Calculated properties

[RPBE on rescaled rev-vdW-DF2 geometries] Cu substituted for one N atom 2.1 Å below the TiN(100) surface (remark: the same calculation in rev-vdW-DF2 missed its lab check on pure metals): substitutional energy of Cu in place of N (Cu from bulk Cu, N to NH₃ gas − 3/2 H₂) = 4.94 eV
[LAK on r2SCAN geometries] amorphous In-Ga-Zn oxide (In:Ga:Zn = 1:2:1), H atom (neighbours Ga at 1.54 Å (which has 3 O); nearest O at 2.57 and 2.80 Å) at an O vacancy holding one H (charge +1; as H on metal; the missing O was bonded to 1 In and 2 Ga; nearest metals Ga at 1.7 Å, In at 2.7 Å, Ga at 2.9 Å, Ga at 3.0 Å and Zn at 3.1 Å) (remark: such values missed their lab check, which had only other elements; a learned potential made the glass): ²H quadrupole coupling constant C_Q = 0.086 MHz, η_Q = 0.03
[rev-vdW-DF2] amorphous SiO₂ surface model (OH coverage = 4.1 nm⁻²), band of the Si-O stretch of OH bonded to Si (mixed with the bend of OH bonded to Si; the highest in wavenumber of 3 such; one mode per cell) at the reacting site after the step O-H* + HfCl4 → O-HfCl3* + HCl, 1.5 nm² cell (remark: one small patch, and a learned potential made the glass; the product may have lower forms): average length of the bonds undergoing the stretching vibration = 1.603 Å
[DD-r2SCAN] bixbyite indium(III) oxide in Ia-3, vacancy on the oxygen sublattice complexed with nitrogen incorporated on the oxygen sublattice (V(O)–N(O)), net spin 1 μB at charge +2 and 0 μB at charge +1, in a metastable form at charge +2 (remark: one charge is never the lowest (negative U); such values missed their lab check): FWHM at 0 K of the luminescence from electron capture by a centre of charge +2 = 0.46 eV
[HSE06 hybrid DFT] 4H-silicon carbide in P6₃mc, germanium incorporated on the silicon sublattice complexed with fluorine incorporated on the carbon sublattice (Ge(Si)–F(C)), 4H polytype, charge 0, spin 1/2, on the hexagonal site of Si and the quasi-cubic site of C, about C1 symmetry, nucleus: C with 4 Si at 1.83 to 1.89 Å, 1.83 Å from the atom with the most spin: ¹³C Fermi contact term a = 24.7 MHz, b(¹³C) (where A∥ = a + 2b) = 2.27 MHz, net unpaired spin inside the atomic Voronoi polyhedron = 0.031 electrons, s-projected spin magnetization within the atom's PAW sphere = 0.003 electrons, p-orbital spin population in the atom's PAW sphere = 0.003 electrons
[r2SCAN on HSE06 geometries] rutile tin dioxide, hydrogen at an interstitial site complexed with gallium incorporated on the tin sublattice (Hᵢ–Ga(Sn)), charge +1, spin 1/2, about C1 symmetry, nucleus: Sn with 6 O at 2.06 to 2.08 Å, 4.67 Å from the atom with the most spin: net unpaired spin inside the atomic Voronoi polyhedron = -0.001 electrons
[r2SCAN meta-GGA] lead impurity at the CSL Σ3 (111)[1-10] symmetric tilt boundary in face-centred cubic copper, substituting for Cu on the boundary plane, one solute atom per 0.66 nm² (remark: this method missed its lab check): E_seg relative to a substitutional site in bulk Cu (negative if bound) = 0.03 eV
[DFT (PBEsol)] diffusion of the Ge interstitial or interstitialcy along the Σ5 (001) twist grain boundary in diamond-cubic Si, charge 0 (remark: not checked against measurements): ΔE_m ([310]) = 1.33 eV, ΔE_m ([-130]) = 1.51 eV, excess migration barrier over bulk for the easiest direction = 0.82 eV, migration barrier in the easiest direction minus the bulk's, plus the segregation energy = -0.55 eV
[HSE06 on r2SCAN geometries] amorphous In-Ga-Zn oxide (In:Ga:Zn = 5:1:6), Zn atom (bonded to 4 O; 3.70 Å from the defect) at an O vacancy (charge +2; the missing O was bonded to 2 In and 1 Ga; nearest metals Ga at 1.8 Å, In at 2.4 Å, In at 2.6 Å, Zn at 3.2 Å and In at 3.5 Å) (remark: such values missed their lab check; a learned potential made the glass): electric quadrupole interaction constant C_Q(⁶⁷Zn) = 20.3 MHz
[harmonic transition-state theory on RPBE//rev-vdW-DF2] the reaction H2* → 2 H* on Si-terminated tetragonal WSi2(112) precovered with 9.6 H per nm², 1.24 nm² cell: log10 k_fwd (s⁻¹) at 200 °C = -5.8, log10 k_fwd (s⁻¹) at 300 °C = -3.2, log10 k_fwd (s⁻¹) at 400 °C = -1.4, log10 of the probability of reaction per impinging gas molecule at 300 °C, provided the layer does not block it = -15.2
[HSE06 hybrid DFT] self-trapped holes (a peroxide at charge +2) in amorphous In-Ga oxide (In:Ga = 1:5), on atoms within a few Å of an O site at the top of the valence band, originally bonded to Ga at 1.77 Å, Ga at 1.78 Å, Fermi level at the conduction band minimum, against the perfect film (remark: a learned potential made the glass; not checked against measurements, and a related check on crystals missed; a single hole may be bound too weakly; one site in one model): energy required to form the defect in charge state +1 = 2.28 eV
[HISS] hexagonal lanthana in P-3m1, carbon incorporated on the oxygen sublattice (C(O)), net spin 1 μB at charge +3 and 2 μB at charge +2, in a metastable form at charge +3 (remark: one charge is never the lowest (negative U); such values missed their lab check): classical (Franck-Condon) emission energy for radiative electron capture at charge +3 = 2.19 eV, vertical photoionization energy for electron emission from charge state +2 = 4.77 eV
[r2SCAN+rVV10] initially bare tetragonal SrTiO3(001), TiO2-ended, after replacing 7.4 O per nm² by S, 1.21 nm² cell (remark: a rebuilt layer, which a real surface needn't reach; from a provisional projection): arithmetic mean of the S-Ti ICOHP over added S atoms bonded to 2 Ti = -4.16 eV, mean S-Ti bond order (ICOBI) for added S bonded to 2 Ti = 0.95
[one-shot HSE06 on r2SCAN+rVV10 orbitals and geometries] vacuum-separated Hf₀.₅Zr₀.₅O₂ (-111) slab containing 6 cation layers and constructed from the monoclinic structure (space group P21/c), Hf and Zr in alternate planes, bare, doped with 2 Dy for Hf and 1 O vacancy per 44 Å² cell, dopants in the outermost cation layer (remark: the same calculation in r2SCAN+rVV10 missed its lab check): Dy segregation energy from the middle of the slab, negative values favourable = -1.002 eV per Dy
[r2SCAN ΔSCF on HSE06 geometries] amorphous SiO₂ with an amorphous ZrO₂ overlayer, O atom (bonded to 1 Si at 1.64 Å and 2 Zr at 2.13 to 2.23 Å; 4.9 Å from the defect's centre; 0.1 Å into the amorphous ZrO2 from the interface) at an O vacancy (charge +1; spin moment 1 μB; 2.8 Å into the amorphous ZrO2 from the interface) in a stack (remark: atoms' shifts narrowly missed their lab check; one small model of the interface; the mean of any spin-split line; includes a wider rearrangement of the stack; atoms move off their sites): O 1s binding energy shift with respect to the same atom without the defect = 0.83 eV
[r2SCAN meta-GGA] germanium (Ge) in Fd-3m, Fe_Ge at a Lomer edge dislocation, Burgers vector 1/2⟨110⟩, line along ⟨110⟩, glide plane (001), core structure: 5/7 ring, one defect per 16.1 Å of line (remark: this method missed its lab check in Si; may be much too strong, as the cell's other dislocations add to the shear; the clean dislocation would itself be charged; the crystal between the cell's cores is strongly sheared): binding energy of the defect to the dislocation, positive for attraction, Fermi level 12% of the way from VBM to CBM, charge state -2 at the core vs -1 in the bulk = 0.65 eV
[r2SCAN on HSE06 geometries] hafnon (hafnium silicate), iron incorporated on the hafnium sublattice (Fe(Hf)), charge -1, spin 5/2, about D2d symmetry, nucleus: Si with 4 O at 1.61 to 1.64 Å, 2.99 Å from the atom with the most spin, mean of 2 alike: net unpaired spin inside the atomic Voronoi polyhedron = 0.001 electrons
[DD-PBE0 on r2SCAN geometries] Ir interstitial in a-Nb₂O₅, charge -1, Fermi level at mid-gap, mean over cells' lowest sites (remark: not checked against measurements; a learned potential made the glass; the glass settled further in some cells): dissolution energy with respect to a free Ir atom = -2.42 eV
[RPBE//r2SCAN+rVV10] adsorbate-free amorphous HfO₂, ligand transfer O* + CF4 → O-CF3* + F*, which hands F to a top Hf atom (originally bonded to 5 O), 1.19 nm² cell (remark: not checked against measurements; a lower path may exist; one patch of a glass that a learned potential made): ΔE‡ relative to the adsorbed state = 1.63 eV, transition state energy with respect to the separated reactants = 1.90 eV, reverse activation energy = 2.92 eV, E_a,overall (largest rise from any state to a later one) = 1.90 eV
[r2SCAN on r2SCAN+rVV10 geometries] hexagonal 2H-MoSe₂ (P63/mmc) with Mo sites 4.17% occupied by Zr (6.7×10²⁰ dopants/cm³), bulk layered crystal, periodic array of neutral dopants, at the undoped r2SCAN+rVV10 lattice (remark: the same calculation in HSE06 missed its lab check): SOC-induced change in optical effective mass (undoped host, rigid bands, same hole concentration) = 1 %
[HSE06 hybrid DFT] wurtzite AlN in P63mc, C on Al's site, net spin 0 μB at charge +1 and 1 μB at charge 0 (remark: one vibration describes it poorly; such values missed their lab check): Huang-Rhys parameter for charge state +1, from the relaxed geometry of charge state 0 = 18, ħω_eff, charge state q = +1, along the +1/0 configuration coordinate = 77 meV, ħω_eff, charge state q = 0, along the +1/0 configuration coordinate = 40 meV, PL band width W(0 K) for hole capture by the 0 state = 0.46 eV
[DFT (PBEsol)] Pca2₁ HfO₂ with an uncompensated oxygen-vacancy concentration of 3.12% of the O sublattice, (111) film at +2% biaxial strain, Hf32O62 cell, uniform polarization reversal with oxygen crossing the cation planes, through Pbcm (remark: not checked against measurements): activation barrier for ferroelectric switching = 168.4 meV per formula unit, energy offset of the reversed-polarization state from the starting state, without dopant migration = 0.0 meV per formula unit, spontaneous polarisation along c, taken as half the switched charge = 69.7 μC cm⁻²
[r2SCAN ΔSCF on r2SCAN+rVV10 geometries] TiO₂(101) (anatase, clean surface), C atom (bonded to 3 H and C) of intact adsorbed EtOH, coverage 0.86 per nm²: binding energy E_b of the carbon 1s level with respect to the vacuum level of the surface without adsorbates (calibrated to one measured line) = 290.41 eV
[r2SCAN meta-GGA] Nb at the Σ5 (310)[001] symmetric tilt grain boundary in fcc Rh, substituting for Rh 0.6 Å from the boundary plane, one solute atom per 0.91 nm² (remark: this method missed its lab check): E_seg relative to a substitutional site in bulk Rh (negative if bound) = 0.25 eV